Simulation summary

Task: estimate the r2SCAN+rVV10 with HSE06 band edges result for CaAgP (101̄0) [P6̄2m]/BaCl₂ (001) [Pnma].
Answer: VBM of CaAgP relative to BaCl₂ 5.26 eV and CBM of CaAgP relative to BaCl₂ -0.846 eV

Q: What does r2SCAN+rVV10 with HSE06 band edges give for SrZrO₃ (100) [Pm3̄m]/NdOBr (001) [P4/nmm] (remark: 4f levels left out)?
A: The VBM of SrZrO₃ relative to NdOBr is 2.25 eV and the CBM of SrZrO₃ relative to NdOBr is 1.60 eV.

Task: estimate the r2SCAN+rVV10 with HSE06 band edges result for PbSe (110) [Fm3̄m]/Lu₂O₃ (110) [Ia3̄].
Answer: VBM of PbSe relative to Lu₂O₃ 2.41 eV and CBM of PbSe relative to Lu₂O₃ -3.00 eV

Task: estimate the r2SCAN+rVV10 with HSE06 band edges result for MoS₂ (0001) [R3m]/LaN (100) [Fm3̄m].
Answer: VBM of MoS₂ relative to LaN -0.560 eV and CBM of MoS₂ relative to LaN 0.209 eV

Q: What does r2SCAN+rVV10 with HSE06 band edges give for SrNb₂O₆ (010) [P2₁/c]/SrTiO₃ (110) [Pm3̄m]?
A: The VBM of SrNb₂O₆ relative to SrTiO₃ is -0.732 eV and the CBM of SrNb₂O₆ relative to SrTiO₃ is 0.443 eV.

Q: What does r2SCAN+rVV10 with HSE06 band edges give for Te₂O₅ (001) [P2₁]/MoS₂ (0001) [P6₃/mmc]?
A: The VBM of Te₂O₅ relative to MoS₂ is -2.72 eV and the CBM of Te₂O₅ relative to MoS₂ is -0.831 eV.

Task: estimate the r2SCAN+rVV10 with HSE06 band edges result for WS₂ (0001) [P6₃/mmc]/CuInS₂ (101) [I4̄2d].
Answer: VBM of WS₂ relative to CuInS₂ 0.528 eV and CBM of WS₂ relative to CuInS₂ 0.844 eV

Task: estimate the r2SCAN+rVV10 with HSE06 band edges result for Pm-3m CsBr(110) on F-43m InAs(110).
Answer: VBM of CsBr relative to InAs -2.64 eV and CBM of CsBr relative to InAs 2.64 eV